Hf$_{2}$In$_{2}$O$_{7}$ (C2/m, No. 12) / GGA-PBEsol / volume: 14.9 A^3/atom
N$_{2}$OSiTi (Cc, No. 9) / GGA-PBE / lattice constant a: 9.606 Å / lattice parameter b: 5.847 Å / unit cell dimension c: 5.127 Å
L12 Fe$_{3}$Ga (Pm$\bar{3}$m, No. 221), (1 1 1) surface plane, t$_{film}$ = 6.2 Å / PET-OMat-S (machine-learned potential) / specific surface energy: 1.84 J/m2
orthorhombic Bi2Se3 (Pnma), (100) surface, 5.8 Å film / HSE06@PBE / electron affinity (EA): 4.30 eV